DFT results

single Mo adatom on the Cu_0.75In_0.25 top layer of Cu(111) by transition-state theory on PBEsol with r²SCAN+rVV10's prefactor (remark: not checked against measurements; functionals disagree on its spin; the added element's arrangement is assumed) → rate per path of hopping in the easiest direction (25 °C) 420 s⁻¹, rate per path of hopping in the easiest direction (100 °C) 37000 s⁻¹, rate per path of hopping in the easiest direction (250 °C) 6e+06 s⁻¹, rate per path of hopping in the easiest direction (400 °C) 1e+08 s⁻¹
single Cu adatom on one layer of pseudomorphic Rh on Ir(111) by transition-state theory on RPBE with r²SCAN+rVV10's prefactor (remark: not checked against measurements; the added element's arrangement is assumed) → rate per path of hopping in the easiest direction (25 °C) 3.2e+10 s⁻¹, rate per path of hopping in the easiest direction (100 °C) 7.4e+10 s⁻¹
a single Cu adatom on two layers of pseudomorphic Pt on Ru(0001) by transition-state theory on RPBE with r²SCAN+rVV10's prefactor (remark: not checked against measurements; the added element's arrangement is assumed; only a scale, as the barrier is under 3 kT) → rate per path of hopping in the easiest direction (400 °C) 2.3e+11 s⁻¹
a single Cu adatom on Co(0001) with Pd in a quarter of its top layer by transition-state theory on r²SCAN+rVV10 with RPBE's prefactor (remark: not checked against measurements; the added element's arrangement is assumed) → rate per path of hopping in the easiest direction (25 °C) 1.7e+06 s⁻¹, rate per path of hopping in the easiest direction (100 °C) 2.7e+07 s⁻¹, rate per path of hopping in the easiest direction (250 °C) 6.4e+08 s⁻¹, rate per path of hopping in the easiest direction (400 °C) 3.7e+09 s⁻¹